Computed values

We ran PBEsol on r2SCAN+rVV10 geometries on an anatase TiO2 supercell of 16 formula units with 1 Ti replaced by In and 1 Li added interstitially (zero-stress geometry in Pm, lowest-energy atomic arrangement found, directions of the perfect anatase cell, taking a ≤ b) (remark: this method missed its lab check; functionals give different space groups) and found that its ε_∞ along a is 6.60, its high-frequency relative permittivity ε_∞ in the b direction is 6.55 and its optical dielectric constant along the c axis is 6.03.
When a superlattice of alternating (001) layers of perovskite BaTiO3 and BaZrO3 (1/1 cation-layer sequence, fully relaxed, Pmc2₁ symmetry, pseudocubic axes ordered a ≤ b) is calculated with LDA (remark: the same calculation in PBEsol on the r2SCAN+rVV10 structure missed its lab check), the ε_∞ along a is 5.20, the high-frequency relative permittivity ε_∞ in the b direction is 5.20 and the optical dielectric constant along the c axis is 5.45.
When a (111) MgO/BeO superlattice in the rock-salt structure (4/2 cation-layer stacking, stress-free, P21/m symmetry, a_pc ≤ b_pc ≤ c_pc) is calculated with PBEsol (remark: the same calculation in PBEsol on the r2SCAN+rVV10 structure missed its lab check), the ε_∞ along a is 3.10, the high-frequency relative permittivity ε_∞ in the b direction is 3.10 and the optical dielectric constant along the c axis is 3.10.
When Hf-site co-substituted SrHfO3 perovskite (1 In + 1 Nb, 8-f.u. cell) (stress-free P-1 structure, most stable ordering found, pseudocubic frame with a ≤ b ≤ c) is calculated with LDA (remark: the same calculation in PBEsol on the r2SCAN+rVV10 structure missed its lab check), the ε_∞ along a is 4.54, the high-frequency relative permittivity ε_∞ in the b direction is 4.58 and the optical dielectric constant along the c axis is 4.55.